compound, system, method, remark, result
Si₂Cl₆ on an amorphous InGaZnO₄ film surface with [OH] = 6.9 nm⁻², "undissociated, 0.86 molecules/nm²", r2SCAN+rVV10, "one small patch, and a learned potential made the glass; the surface is metastable, as it has a lower form; at best metastable, as a reacted form is lower in r2SCAN+rVV10; a bond of the surface opens", "distortion energy of the surface on adsorption 4.16 eV; adsorbate contribution to the deformation energy 3.76 eV; adsorbate-slab interaction energy, excluding deformation energies -9.57 eV; nonlocal dispersion contribution to the adsorption energy -0.83 eV"
AlH_ads → Al_ads + H_ads on the (0001) surface of cobalt, -, rev-vdW-DF2, the saddle is mainly another motion than the bond's breaking, "length of the breaking Al-H bond in the transition state 1.64 Å; TS imaginary mode frequency with a frozen slab (absolute value) 618 cm⁻¹; q_ads(TS), net Bader charge 0.78 e; zero-point vibrational energy correction to the forward reaction barrier -0.04 eV"
gaseous AlCl(OSiMe3), name: chloro(trimethylsiloxo)aluminium, ωB97X-D3(BJ), -, E_ZPE 3.205 eV
amorphous indium gallium zinc oxide with an atomic ratio of In:Ga:Zn = 1:3:2, "Ga atom (bonded to 4 O; 3.74 Å from the defect) at an O vacancy holding one H (charge +1; as H on metal; the missing O was bonded to 2 In and 1 Ga; nearest metals Ga at 1.8 Å, In at 2.1 Å, In at 2.2 Å, Ga at 3.1 Å and Ga at 3.2 Å)", DFT-r2SCAN, "not checked against measurements; a learned potential made the glass; without the cell's charged background, about 0.2 eV higher per unit of positive charge; with the core hole its sign may differ", initial-state Ga 1s binding energy relative to the average for gallium in the defect-free film 0.13 eV; initial-state Ga 1s core-level binding energy shift relative to the same atom in the defect-free structure 0.21 eV
amorphous Sn-Zn oxide (Sn:Zn = 1:2), -, TASK, a learned potential made the glass; not checked against measurements, mean conduction-band effective mass 0.283 mₑ
gas-phase reaction Co(EtCp)2 → Co + [CH3][CH2][C]1[CH][CH][CH][CH]1[CH]1[CH][CH][CH][C]1[CH2][CH3], -, optB88-vdW//PBE0-D3(BJ), not checked against measurements; a ground state's spin is unsure, ΔHr(T = 298 K) 480.6 kJ mol⁻¹
amorphous In-Ga-Zn oxide (In:Ga:Zn = 2:1:2), "O atom (neighbours Zn at 1.95 Å (which has 4 O), In at 2.17 Å (5 O), In at 2.23 Å (6 O), In at 2.23 Å (4 O); 3.13 Å from the defect) at an O vacancy holding one H (charge 0; as H on metal; the missing O was bonded to 2 In and 1 Zn; nearest metals Zn at 1.8 Å, In at 2.1 Å, In at 2.4 Å, Zn at 2.9 Å and Ga at 3.6 Å)", LAK on r2SCAN geometries, not checked against measurements; a learned potential made the glass; this form is never the stable one in HSE06, contact hyperfine parameter for O-17 -46.3 MHz; principal value of A(¹⁷O) with the smallest magnitude -35.0 MHz; ¹⁷O hyperfine coupling Ayy (intermediate-magnitude principal value) -35.1 MHz; principal ¹⁷O HFCC (largest in magnitude) -68.7 MHz
"W (110), bare", "reaction Mo(PhEt)2 → C16H19Mo* + H* (by C-H scission; Mo(PhEt)2 = bis(ethylbenzene)molybdenum), in-plane cell area 1.13 nm², pressure of the gas 10 Pa", transition-state theory on optB88-vdW//r2SCAN+rVV10, "r2SCAN+rVV10 missed its lab check on sticking probabilities; a lower, reacted state exists; crowded by its periodic images", log10 of the reverse rate constant in s⁻¹ at 250 °C 4.8
first transition state of Ga-Sb bond breaking in the aqueous etching of GaSb by HBr (modeled with the Ga(OH)₂(H₂O)-SbH₂ cluster), "3 further explicit waters, etchant at 1 mol/L, its parts already together, direct path with no adduct; at this point: H transfer", ωB97M-V/SMD//B3LYP-D4, -, WBI(Ga–Sb_leaving) 0.87; central Ga atomic charge (IAO) 1.06 e; q_IAO(leaving Sb) 0.33 e
otherwise H-covered 4H-SiC(000-1) with bilayer steps, "band of the Si-H stretch of SiH3 bonded to Si (the lower in wavenumber of 2 such; one mode per cell) at the reacting site after the step SiH4(g) → SiH3* + H* (at an atom of a step's edge and the lower terrace's nearest (bare Si and bare C); with very narrow terraces), 2.6 nm² surface cell", r2SCAN+rVV10, the product may have lower forms, average length of the stretching bonds 1.495 Å; Cartesian interatomic force constant along the bond 15.7 eV/Å²
"freestanding (112̄0)-oriented film of wurtzite ZnO (P63mc, 10 cation layers thick)", each surface carrying 3 added H₂O per 29 Å², r2SCAN on r2SCAN+rVV10 geometries, not checked against measurements, energy relative to bulk wurtzite (P63mc) and isolated H₂O at 0 K -95.8 meV per cation
"reaction Si(SiH₃)(OH)₂-SiH₃ + H₂F₃⁻ (Si-Si cleavage, aqueous, Si cluster model)", "with 3 extra explicit water molecules and 1 M etchant, via an associative route", LC-ωPBE-D3(BJ)/SMD//B3LYP-D4, this method missed its lab check, "effective activation Gibbs energy at 25 °C (maximum rise above the lowest preceding minimum, reactants included) 72.3 kJ mol⁻¹; log10 of the reaction rate per bond in 1/s from the Eyring equation at 25 °C with 1 M etchant 0.1"
the reaction H2O* + Cl* → HCl* + OH* on Si-terminated MnP-type RhSi(011) (axes b < a < c), -, rev-vdW-DF2, -, "length of the breaking O-H bond in the transition state 1.23 Å; H-Cl separation at the saddle point for the nascent bond 1.56 Å; TS imaginary mode frequency with a frozen slab (absolute value) 306 cm⁻¹; q_ads(TS), net Bader charge -0.74 e; zero-point vibrational energy correction to the forward reaction barrier -0.12 eV"
cassiterite (SnO₂), copper at an interstitial site (Cuᵢ), DFT-HSE06, a lower state may be missing; this method missed its lab check on levels, emission linewidth at 300 K for hole capture by the +1 charge state 0.68 eV
gaseous GaMe2(SMe), -, PBE0-D3(BJ), -, dipole moment 1.86 D; energy of the highest occupied molecular orbital -6.73 eV; calculated ΔE_HOMO-LUMO 6.18 eV; E_ZPE 290.3 kJ mol⁻¹; absolute entropy at 298 K (standard state) 406 J/(mol K); harmonic IR peak position of the most intense band 779 cm⁻¹
R3m InGaZnO₄ with 2.78% of the O atoms replaced by H (1.4×10²¹ cm⁻³), "crystal with Ga and Zn in separate layers, periodic array of neutral dopants, site beside 1 Ga and 3 Zn, at the undoped r2SCAN lattice, site symmetry m, no spin-orbit coupling", DFT-r2SCAN, the same calculation in HSE06 missed its lab check, c-axis optical effective mass of the undoped host at the same electron density in the rigid-band approximation 0.519 mₑ; optical mass tensor component normal to c for undoped host bands rigidly filled to the same electron density 0.444 mₑ
Ca-substituted polar orthorhombic ZrO₂ with Ca on 3.12% of cation sites and 1.56% of the O sites vacant to compensate it, "σ = 0, Zr₃₁CaO₆₃ SQS (one configuration), monodomain, direction 1 = longest axis, direction 3 = +P defined from the fluorite structure", DFT (LDA), not checked against measurements, piezoelectric coefficient e33 -1.62 C/m²; piezoelectric coefficient e31 -0.83 C/m²; piezoelectric coefficient e32 -1.69 C/m²; piezoelectric coefficient e15 -0.12 C/m²; piezoelectric coefficient e24 0.75 C/m²
elementary step Al(CH₃)Cl* → AlCl* + CH₃* on Al-terminated γ-phase TiAl(110), -, rev-vdW-DF2, -, "length of the breaking Al-C bond in the transition state 2.56 Å; TS imaginary mode frequency with a frozen slab (absolute value) 74 cm⁻¹; q_ads(TS), net Bader charge -0.95 e; zero-point vibrational energy correction to the forward reaction barrier -0.01 eV"
gas-phase reaction HCl + Si(CH3)(OSiH3)3 → CH4 + SiCl(OSiH3)3, second reactant: a molecular model of a methyl; surface modeled: a low-k organosilicate, CCSD(T)//ωB97X-D3(BJ), not checked against measurements, activation enthalpy at 298 K relative to the separated reactants on the singlet surface 165.3 kJ mol⁻¹
gaseous Mo(BCl2O)Cl5, -, ωB97X-D3(BJ), -, dipole moment 0.95 D
dissociation of an isolated FeOCl molecule into FeO and Cl⁻ upon capture of a free electron, -, r2SCAN-D4//ωB97X-D3(BJ), not checked against measurements; the double hybrid and the other functionals disagree; a ground state's spin is unsure, thermodynamic energy threshold E_thr at 0 K 0.46 eV
SiCl₃OC(CH₃)(CHC(CH₃)(O))(a) → SiCl₂OC(CH₃)(CHC(CH₃)(O))(a) + Cl(a) on CoSi₂ (111) with Si termination, -, rev-vdW-DF2, "this method missed its lab check; a lower, chelated state may have been missed", barrier height from the adsorbed reactant to the transition state 1.04 eV
solid HgCl2, "molecular crystal, space group Pnma, 4 formula units per primitive cell", PBE0-D4//rev-vdW-DF2, the same calculation in rev-vdW-DF2 missed its lab check on differences between like compounds, "static energy of sublimation ΔE_sub, phonons and molecular vibrations excluded 82.5 kJ mol⁻¹; enthalpy change on sublimation at 298 K 78.9 kJ mol⁻¹; dispersion component (D4) of the static energy of sublimation 59.0 kJ mol⁻¹"
gaseous Ag(CNMe), name: (methyl isocyanide)silver, ωB97M-V//ωB97X-D3(BJ), -, Ag 5s character of the orbital vacated on vertical ionization 78 %; C 2s character of the orbital vacated on vertical ionization 7 %; portion of the vertically ionised orbital falling outside the shells occupied in the free atoms 10 %; r_rms of the orbital vacated on vertical ionisation 2.0 Å